{"formula": "tantalum nickel silicide Ta₃NiSi₄", "sg": "Pm, monoclinic", "case": "-1.5% equibiaxial strain in (001)", "xc": "PET-OMAD-S (machine-learned potential)", "strain energy per atom [meV/atom]": 6.118, "⟨σ∥⟩ (tension positive) [GPa]": -4.175}
{"formula": "hafnium titanium iridium silicide HfTiIr₂Si₄", "sg": "Pm, monoclinic", "case": "uniaxial [010] strain of -2%", "xc": "PET-MAD-S 1.6 (machine-learned potential)", "strain energy per atom [meV/atom]": 1.245, "uniaxial normal stress (compression negative) [GPa]": -1.324}
{"formula": "NaFeAs", "sg": "P4/nmm", "case": "+2.4% biaxial strain in the (001) plane, other dimensions held", "xc": "MACE-MPA-0 (machine-learned potential)", "strain energy per atom [meV/atom]": 8.291, "⟨σ∥⟩ (tension positive) [GPa]": 3.062}
{"formula": "CuCoSbP", "sg": "P3m1, trigonal", "case": "(11-20) plane strained biaxially by +2%, remaining dimensions unchanged", "xc": "SevenNet-0 (machine-learned potential)", "strain energy per atom [meV/atom]": 8.711, "⟨σ∥⟩ (tension positive) [GPa]": 4.011}
{"formula": "zinc cadmium selenide ZnCd₃Se₄", "sg": "I-42m, tetragonal", "case": "uniaxial [110] strain of -0.8%", "xc": "CHGNet 0.3.0+D3(BJ) (machine-learned potential)", "strain energy per atom [meV/atom]": 0.119, "uniaxial normal stress (compression negative) [GPa]": -0.182}
{"formula": "titanium niobium nitride Ti₄NbN₅", "sg": "C2/m, monoclinic", "case": "uniaxial [100] strain of +1%", "xc": "GFN1-xTB (tight binding)", "strain energy per atom [meV/atom]": 0.794, "uniaxial normal stress (compression negative) [GPa]": 2.912}
{"formula": "indium iron oxide InFeO₃", "sg": "R32, rhombohedral", "case": "uniaxial ε_[0001] = +3%, ε⊥ = 0", "xc": "SevenNet-0 (machine-learned potential)", "strain energy per atom [meV/atom]": 7.220, "uniaxial normal stress (compression negative) [GPa]": 6.459}
{"formula": "valentinite (antimony sesquioxide)", "case": "+0.5% equibiaxial strain in (010)", "xc": "MACE-MPA-0 (machine-learned potential)", "strain energy per atom [meV/atom]": 0.157, "⟨σ∥⟩ (tension positive) [GPa]": 0.268}
{"formula": "Hg₂SeTe", "sg": "R3m, rhombohedral", "case": "uniaxial [0001] strain of +2%", "xc": "Stillinger-Weber (force field)", "strain energy per atom [meV/atom]": 1.984, "uniaxial normal stress (compression negative) [GPa]": 1.038}
{"formula": "BiTe", "sg": "P-3m1", "case": "-3% biaxial strain in the (0001) plane", "xc": "PET-MAD-S 1.6+D3(BJ) (machine-learned potential)", "strain energy per atom [meV/atom]": 9.945, "⟨σ∥⟩ (tension positive) [GPa]": -1.549}
{"formula": "KBiRu2O6", "sg": "Imm2", "case": "-4.5% uniaxial strain along [001], other dimensions held", "xc": "PBEsol", "remark": "doubtful", "strain energy per atom [meV/atom]": 21.75, "uniaxial normal stress (compression negative) [GPa]": -13.18}
{"formula": "AsF5", "sg": "I4/m", "case": "-1.6% biaxial strain in the (001) plane", "xc": "PBE+D3(BJ)", "strain energy per atom [meV/atom]": 1.680, "⟨σ∥⟩ (tension positive) [GPa]": -0.396}
{"formula": "TiSiC₂", "sg": "P3m1, trigonal", "case": "uniaxial [1-100] strain of -0.8%", "xc": "MACE-MPA-0 (machine-learned potential)", "strain energy per atom [meV/atom]": 0.529, "uniaxial normal stress (compression negative) [GPa]": -1.756}
{"formula": "Ge5SiN8", "sg": "R-3m", "case": "-3.6% uniaxial strain along [1-100]", "xc": "PET-OMAD-S+D3(BJ) (machine-learned potential)", "strain energy per atom [meV/atom]": 18.47, "uniaxial normal stress (compression negative) [GPa]": -17.36}
{"formula": "magnesium zinc oxide MgZn₃O₄", "sg": "P3m1, trigonal", "case": "uniaxial ε_[0001] = -3%, ε⊥ = 0", "xc": "PBE", "strain energy per atom [meV/atom]": 6.802, "uniaxial normal stress (compression negative) [GPa]": -5.519}
{"formula": "barium titanium tantalum oxide Ba₂TiTaO₆", "sg": "P4/mmm, tetragonal", "case": "-0.5% equibiaxial strain in (001)", "xc": "MACE-MPA-0 (machine-learned potential)", "strain energy per atom [meV/atom]": 0.678, "⟨σ∥⟩ (tension positive) [GPa]": -1.588}
{"formula": "SnS", "case": "sheet, +0.8% uniaxial strain along a shortest lattice vector", "xc": "PET-OMat-S (machine-learned potential)", "strain energy per atom [meV/atom]": 0.197, "2D uniaxial stress σ (positive in tension) [N/m]": 0.186}
{"formula": "Sr₂GaTaO₆ (strontium gallium tantalate)", "sg": "Fm-3m, cubic", "case": "+3% equibiaxial strain in (110)", "xc": "PBE", "strain energy per atom [meV/atom]": 21.24, "⟨σ∥⟩ (tension positive) [GPa]": 8.497}
{"formula": "InSb3Te6", "sg": "Cm", "case": "+1.8% shear strain between [001] and [010]", "xc": "r²SCAN+D3(BJ)", "strain energy per atom [meV/atom]": 0.682, "shearing stress [GPa]": 0.375}
{"formula": "VOF", "sg": "P21/c", "case": "-0.5% uniaxial strain along [001]", "xc": "CHGNet 0.3.0 (machine-learned potential)", "strain energy per atom [meV/atom]": 0.116, "uniaxial normal stress (compression negative) [GPa]": -0.686}
{"formula": "Zn₂SeTe", "sg": "R3m, rhombohedral", "case": "uniaxial [0001] strain of -1%", "xc": "RPBE", "strain energy per atom [meV/atom]": 0.491, "uniaxial normal stress (compression negative) [GPa]": -0.572}
{"formula": "intermetallic RuNi", "sg": "R-3m, rhombohedral", "case": "(0001) plane strained biaxially by +2%, remaining dimensions unchanged", "xc": "SevenNet-0 (machine-learned potential)", "strain energy per atom [meV/atom]": 18.32, "⟨σ∥⟩ (tension positive) [GPa]": 11.07}
{"formula": "Sn₃SiGe₄", "sg": "P-43m, cubic", "case": "+0.8% equibiaxial strain in (001)", "xc": "GFN1-xTB (tight binding)", "strain energy per atom [meV/atom]": 0.860, "⟨σ∥⟩ (tension positive) [GPa]": 0.628}
{"formula": "Zn₂Cd₂S₃Se", "sg": "P3m1, trigonal", "case": "+3% equibiaxial strain in (0001)", "xc": "PBEsol", "strain energy per atom [meV/atom]": 11.94, "⟨σ∥⟩ (tension positive) [GPa]": 2.880}
{"formula": "TaNbVN3", "sg": "P3m1", "case": "+3% uniaxial strain along [0001]", "xc": "LDA", "strain energy per atom [meV/atom]": 20.81, "uniaxial normal stress (compression negative) [GPa]": 23.23}
{"formula": "NaGeNO", "sg": "Pca2₁, orthorhombic", "case": "strained +3% in shear between [001] and [010]", "xc": "PBEsol", "strain energy per atom [meV/atom]": 1.548, "shearing stress [GPa]": 1.252}
{"formula": "intermetallic Cu₂AuAg", "sg": "Pmm2, orthorhombic", "case": "+0.5% equibiaxial strain in (001)", "xc": "PBEsol", "strain energy per atom [meV/atom]": 0.433, "⟨σ∥⟩ (tension positive) [GPa]": 1.061}
{"formula": "intermetallic Cd₅Sn", "sg": "R32, rhombohedral", "case": "+2% equibiaxial strain in (0001)", "xc": "PBEsol", "remark": "doubtful", "strain energy per atom [meV/atom]": 2.611}
{"formula": "barium lithium scandium oxide Ba₂LiScO₄", "sg": "P4/mmm, tetragonal", "case": "+1% equibiaxial strain in (001)", "xc": "rigid-ion Morse (force field)", "strain energy per atom [meV/atom]": 1.573, "⟨σ∥⟩ (tension positive) [GPa]": 1.366}
{"formula": "cadmium zinc sulfide CdZnS₂", "sg": "P3m1, trigonal", "case": "uniaxial [0001] strain of -3.6%", "xc": "PBE", "strain energy per atom [meV/atom]": 8.648, "uniaxial normal stress (compression negative) [GPa]": -3.181}
{"formula": "CaMn2As2", "sg": "P-3m1", "case": "+2% biaxial strain in the (0001) plane", "xc": "SevenNet-0 (machine-learned potential)", "strain energy per atom [meV/atom]": 3.230, "⟨σ∥⟩ (tension positive) [GPa]": 1.314}
{"formula": "beta-NaFeO2-type zinc germanium dinitride", "case": "-0.5% equibiaxial strain in (001)", "xc": "PBE", "strain energy per atom [meV/atom]": 0.856, "⟨σ∥⟩ (tension positive) [GPa]": -1.897}